Calculated properties

enargite-type copper thiophosphate, substitutional tellurium on the copper site (site 1 of 2), 1 in 12
functional: PBEsol+D3(BJ)
remark: doubtful: it includes the strain energy of another functional's geometry
substitution energy: 2.9 eV

hexagonal Na$_2$AuSn$_3$ (No. 194), substitutional cadmium on the sodium site (6-fold site), 1 in 8
functional: DFT-HSE06
remark: doubtful: it includes the strain energy of another functional's geometry
substitution energy: 1.1 eV

trigonal Zr$_6$CoSi$_2$ (No. 157), substitutional platinum on the cobalt site, 1 in 6
functional: DFT-PBEsol
substitution energy: -1.2 eV

monoclinic zirconium trisulfide (No. 11), substitutional zinc on the sulfur site (site 2 of 3), 1 in 36
functional: r2SCAN+D3(BJ)
remark: doubtful: the k-mesh, or the interpolation on it, may be too coarse
substitution energy: 0.6 eV

β-indium monoselenide, substitutional scandium on the selenium site, 1 in 16
functional: rVV10
remark: doubtful
substitution energy: 1.4 eV

rhombohedral Hf$_2$Mn$_3$Ga (No. 166), substitutional scandium on the hafnium site, 1 in 8
functional: DFT-PBEsol
substitution energy: 0.2 eV

trigonal Bi$_2$Sb$_4$Te$_9$ (No. 156), substitutional lead on the antimony site (site 2 of 4), 1 in 12
functional: HSE06+D3(BJ)
substitution energy: -0.3 eV

tetragonal Au$_9$AgIn$_2$ (No. 123), substitutional palladium on the gold site (site 2 of 4), 1 in 18
functional: r2SCAN+rVV10
remark: doubtful: it includes the strain energy of another functional's geometry
substitution energy: -0.8 eV

Al4Hf2ZrC6 (R3m), Pb substituting for Al (site 3 of 4), 1 in 16
functional: DFT-PBEsol
substitution energy: 3.7 eV

chalcopyrite silver indium sulfide (No. 122), substitutional rhenium on the indium site, 1 in 8
functional: DFT-r2SCAN
remark: doubtful: it includes the strain energy of another functional's geometry
substitution energy: 3.0 eV

cubic Cs$_2$KIrBr$_6$ (No. 225), substitutional palladium on the iridium site, 1 in 4
functional: DFT-PBEsol
substitution energy: 0.2 eV

tetragonal ordered Sc$_3$In$_{0.5}$Ga$_{0.5}$ (No. 123), substitutional tin on the gallium site, 1 in 4
functional: r2SCAN+SOC
substitution energy: -0.4 eV